Computed values

PBEsol run on trigonal GaAl₂BN₄ (space group P3m1, trigonal) finished: bulk modulus B = 218 GPa
PBEsol run on rhombohedral Au₂LiZn₄ (space group R3̄m, rhombohedral) finished: bulk modulus B = 96 GPa